r2SCAN predicts that a Fe substitutional on La in A-La2O3 (net spin 6 μB at charge +3 and 7 μB at charge +2, in a metastable form at charge +3) (remark: the same atoms are lower as another defect; may be a broken-symmetry spin state; the spin is unsure; a lower electronic state was found; the host also self-traps holes; from an extrapolated curve; such barriers missed their lab check, and real ones can be far lower) has a classical capture barrier from the configuration-coordinate curves (hole capture at charge +2) of 0.12 eV and a Marcus capture barrier (hole capture at charge +2) of 0.13 eV.
HSE06 predicts that Hg on Al's site in α-Al2O3 (R-3c) (charge +2, spin 1/2, about C1 symmetry, nucleus: Al with 6 O at 1.84 to 1.99 Å, 1.87 Å from the atom with the most spin) has a quadrupole coupling eQVzz/h of ²⁷Al of -1.73 MHz, a field-gradient asymmetry η of 0.89, a net spin on the atom (in its Voronoi cell) of -0.002 electrons, a net s spin on the atom (in its PAW sphere) of -0.001 electrons and a net p spin on the atom (in its PAW sphere) of -0.001 electrons.